DFT results

[TPSS] AgIn (space group P-3m1, trigonal): theoretical band gap = 0.0 eV